{"formula": "ordered SnS1.5Se0.5", "sg": "C2, monoclinic", "case": "substitutional Te impurity at the S site (site 2 of 2), 1 out of 18", "xc": "mBJ", "calculated widest band gap in the vicinity of the Fermi level [eV]": 2.149, "calculated occupied-unoccupied gap [eV]": 2.149}
{"formula": "Al8Fe4Hf", "sg": "I4/mmm, tetragonal", "xc": "DFT-LDA", "D(E) averaged from about 0.4 eV below to about 0.4 eV above E_F [states/eV per atom]": 0.592, "electron spin polarization in an energy window around E_F [%]": -14.03, "maximum site-projected spin moment [μ_B]": 1.192}
{"formula": "Au2GeSb", "sg": "R-3m, rhombohedral", "case": "(11-20) facet, 5.9 Å thin film", "xc": "SCAN+rVV10", "electron work function [eV]": 4.87}
{"formula": "ordered Mg0.5Hg0.5S", "sg": "Cm, monoclinic", "case": "(010) facet, 6.2 Å thin film", "xc": "DFT (PBEsol)", "surface energy per unit area [J/m²]": 0.46}
{"formula": "ordered Sn0.5Ge0.5", "sg": "P-4m2, tetragonal", "case": "substitutional Sb impurity at the Ge site (next to 2 Ge and 2 Sn), 1 out of 16", "xc": "DFT (r2SCAN)", "substitution energy [eV]": 0.20}
{"formula": "Tl2ZrF6", "sg": "P-3m1", "case": "(10-10) surface, 21.0 Å film", "xc": "AM05", "EA [eV]": 1.99}
{"formula": "SrCaMgPBi", "sg": "Cmc21", "xc": "DFT (PBEsol)", "CBM effective mass [mₑ]": 0.29}
{"formula": "PtCo2Ir", "sg": "P4/nmm, tetragonal", "xc": "DFT (PBEsol)", "D(E) averaged from about 0.2 eV below to about 0.2 eV above E_F [states/eV per atom]": 1.467, "electron spin polarization in an energy window around E_F [%]": -4.63, "VRH shear modulus G [GPa]": 128.7, "E_Hill [GPa]": 331.4, "second-order elastic constant C11 [GPa]": 373.4, "second-order elastic constant C12 [GPa]": 219.1}